First-principles data

Formula	Theory	Magnetic moment [μB per atom]
cubic perovskite potassium magnesium hydride	HSE06+D3	0.00